Computed values

orthorhombic HfTi₂C₃ (hafnium titanium carbide) in Immm, No. 71, (1 0 3) surface plane by r2SCAN -> work function 4.39 eV
(3 2 1) A15 V₃Co surface, non-spin-polarized by r2SCAN -> work function 3.98 eV
MoAl5 in R-3c, (11-26) surface by r2SCAN -> work function 4.30 eV
tetragonal DyIr₂Si₂ (dysprosium iridium silicide) in P4/nmm, No. 129, (1 0 3) surface plane by r2SCAN -> work function 4.34 eV
tetragonal ThRhSi₃ (thorium rhodium silicide) in I4mm, No. 107, (1 0 0) surface plane by r2SCAN -> work function 3.93 eV
L10 FeNi in P4/mmm, (101) surface by r2SCAN -> work function 4.90 eV
(101̄1) C14 ScFe₂ surface in P6₃/mmc, No. 194 by r2SCAN -> work function 3.25 eV
trigonal Y₂MgS₃ (yttrium magnesium sulfide) in P3̄m1, No. 164, (101̄1) surface plane by r2SCAN -> work function 3.25 eV
(1 0 1) rutile-type RuO₂ surface by r2SCAN -> work function 5.31 eV [experiment: RuO2 (P42/mnm): work function = 4.8 eV]
tetragonal Hf₂CuSi₂ (hafnium copper silicide) in P4/mbm, No. 127, (1 1 1) surface plane by r2SCAN -> work function 4.21 eV
tetragonal Hf₂NbSi₂ (hafnium niobium silicide) in P4/mbm, No. 127, (2 1 1) surface plane by r2SCAN -> work function 4.03 eV
NbVGeC in P-3m1, (10-10) surface by r2SCAN -> work function 3.99 eV